First-principles data

At the HSE06 level, rutile GeO$_2$ (P4$_2$/mnm) (remark: doubtful: it includes the strain energy of another functional's geometry) shows an energy relative to the P21/c structure of -18.58 meV/atom.